First-principles data

crystal; case; method; remark; result
near-interface V_Ga, fully strained (pseudomorphic) Al0.25Ga0.75N on GaN(0001); 1.6 Å into Al0.25Ga0.75N from interface 1, Ga-face (0001) GaN against Al0.25Ga0.75N, site bonded to 4 N; HISS; "one site in one model; the defect moves or rebonds away from this site; the same calculation in HSE06 missed its lab check"; "E_t − E_v (+4/+3), GaN 0.43 eV; E_t − E_v (+3/0), GaN 1.11 eV"
Ga dangling bond with N_3 back-bonding and an added Br, near the SiO2/GaN interface on the polar faces; 0.7 Å into the GaN from its (0001) gallium-face interface with SiO2 (interface 1); HISS; "one site in one model; one charge is only metastable; a lower structure may be missing; the passivant doesn't stay bonded at the defect; the defect moves or rebonds away from this site; the same calculation in HSE06 missed its lab check"; E_t − E_v (0/-1), GaN 4.12 eV
nitrogen dangling bond with three Ga neighbours plus an added F atom, near the interface of Si3N4 grown on the polar faces of GaN; 1.0 Å into the GaN from its (000-1) nitrogen-face interface with Si3N4 (interface 2); HISS; "one site in one model; a lower structure may be missing; the passivant doesn't stay bonded at the defect; the defect moves or rebonds away from this site; a nearby site is lower; a lower state of another sort isn't counted; its depth differs with its charge; the same calculation in HSE06 missed its lab check"; E_t − E_v (0/-1), GaN 1.31 eV
O vacancy close to the GaN(0001)/Al2SiO5 interface; 2.6 Å deep in a-Al2SiO5 on Ga-face GaN (0001), interface 1, 2 Si neighbours; r2SCAN; "one site in one model; a metastable level in HSE06; includes a wider rearrangement of the stack; not converged with the cell's size; a lower structure may be missing; the same calculation in HSE06 missed its lab check"; E_t − E_v (+2/+1), GaN 1.96 eV
interface-adjacent O interstitial in the Al2O3/GaN(0001) heterostructure; 0.0 Å into the GaN from interface 2, the N face, (000-1), of GaN against Al2O3, bonded to 3 Ga at charge +2, bonded to 3 Al at charge -2; TASK; "one site in one model; a metastable level in HSE06; not converged with the cell's size; its depth differs with its charge; the same calculation in HSE06 missed its lab check"; E_t − E_v (-1/-2), GaN 0.33 eV
Ga vacancy near the interface of a HfO2 layer on a GaN(0001) substrate; d = 6.1 Å from interface 1 into GaN, (0001) Ga-face of GaN abutting HfO2, NN: 4 N; HSE06; "one site in one model; a metastable level; the defect moves or rebonds away from this site; this method missed its lab check"; "E_t − E_v (+3/+2), GaN 1.12 eV; (+3/+2) charge transition level below the CBM of GaN 2.09 eV; trap energy E_T − E_V for the +3/+2 transition, with respect to the a-HfO2 valence band 2.24 eV; (+3/+2) charge transition level below the CBM of amorphous HfO2 3.31 eV"